strained cells' stresses (r2SCAN+rVV10) predicts that r-BN (R3m) (temperature: 300, bands: hse06, carriers: holes, doping: 19) has a longitudinal elastic stiffness given to AMSET of 282 GPa.
strained cells' stresses (r2SCAN) gives alpha-Mg₃Sb₂ (temperature: 900, bands: hse06, carriers: holes, doping: 19) a longitudinal elastic stiffness given to AMSET of 72 GPa.
strained cells' stresses (r2SCAN) predicts that cubic Sn₃As₃P (No. 199) (temperature: 900, bands: hse06, carriers: holes, doping: 19) has a longitudinal elastic stiffness given to AMSET of 79 GPa.
strained cells' stresses (r2SCAN+rVV10) gives KIn3Se4 (I422) (temperature: 600, bands: hse06, carriers: electrons, doping: 19) a longitudinal elastic stiffness given to AMSET of 49 GPa.
strained cells' stresses (r2SCAN+rVV10) gives monoclinic CdSb₂ (No. 14) a longitudinal elastic stiffness given to AMSET of 57 GPa.
strained cells' stresses (r2SCAN) predicts that MgB4 (Pnma) (temperature: 300, bands: hse06, carriers: electrons, doping: 19) has a longitudinal elastic stiffness given to AMSET of 325 GPa.
strained cells' stresses (r2SCAN) gives rhombohedral ordered Hg₀.₅Zn₀.₅Te (No. 160) (temperature: 600, bands: hse06, carriers: holes, doping: 19) a longitudinal elastic stiffness given to AMSET of 68 GPa.